{"formula": "Bi2FeGaO6", "sg": "R3", "xc": "r2SCAN+U", "remark": "with spin-orbit coupling", "energy above the convex hull of competing phases [meV per atom]": 44}